KInS2 (R-3m), biaxially strained by -0.75% in the (0001) plane by HSE06@PBE -> calculated E_g (direct) 3.162 eV
Mn2ZrTiO6 (R3) by optB86b-vdW+U (remark: not the ground state) -> largest atomic spin magnetic moment 4.608 μB
Li2Au3Cl6 (C2/m), at p = 4.5 GPa by DFT (PBE) -> b lattice parameter 6.592 Å, mass per unit volume 6.130 g cm⁻³, volume change -18.94 %
fluorite-type platinum dialuminide, biaxially strained by +2% in the (001) plane by DFT (PBEsol) -> density of states N(E) averaged over approximately E_F ± 0.2 eV 0.399 states/eV per atom, avg. Fermi velocity v_F 9.761 10⁵ m/s, strain energy per atom 6.950 meV per atom, mean biaxial stress (tension positive) 3.362 GPa
Cd2AsI (P3m1) by PBE+D3(BJ) (remark: without LO-TO splitting) -> highest-frequency Γ mode without LO–TO splitting 207 cm-1
Ta2NbWO8 (Imm2) by PET-MAD-S 1.6 (machine-learned potential) (remark: without LO-TO splitting) -> highest-frequency Γ mode without LO–TO splitting 754 cm-1
RbScOSe (Pmm2) by r2SCAN meta-GGA -> volume 27 Å3/atom
Sc2InAl2N5 (Immm), at p = 3 GPa by SevenNet-l3i5 (machine-learned potential) -> volume 11 Å3/atom